{"compound": "gaseous Cu(nacnac)(C2H4)", "system": "name: (N,N'-dimethyl-2,4-pentanediiminato)(ethylene)copper", "method": "ωB97X-D3(BJ)", "Hirshfeld charge on the Cu atom [e]": 0.44, "Hirshfeld charge on the N,N'-dimethyl-2,4-pentanediiminato ligand [e]": -0.34, "Hirshfeld charge on the ethylene ligand [e]": -0.10}
{"compound": "gaseous Cu(nacnac)(OH2)⁻", "system": "doublet, in loosely held pieces, anion of: aqua(N,N'-dimethyl-2,4-pentanediiminato)copper", "method": "ωB97X-D3(BJ)", "remark": "the ion is at best metastable", "Hirshfeld charge on the Cu atom [e]": -0.24, "Hirshfeld spin population on the Cu atom": 0.77}